Calculated properties

We ran r2SCAN+rVV10 on SnGe4Te4Se [R3m] and found that its calculated electronic band gap is 0.6 eV.

When Sc3CuZn2 [Cmmm] is calculated with r²SCAN, the absorptive part ε2 of the interband dielectric function averaged from 800 to 2500 nm is 12.

We ran r²SCAN on Hf2V3Rh [R-3m] and found that its plasma frequency is 2.93 eV, its √⟨v_F²⟩ is 3.58 ×10⁵ m/s, its resistivity–mean free path product (ρλ) is 21.7 ×10⁻¹⁶ Ω m², its minimum unscreened plasma frequency is 2.77 eV, its ħω_p (max) is 3.22 eV and its product of resistivity and electron mean free path along the most favourable axis is 17.6 ×10⁻¹⁶ Ω m².

When K2Fe2Cl7 [C2/m] is calculated with HSE06, the calculated smallest direct gap is 1.29 eV.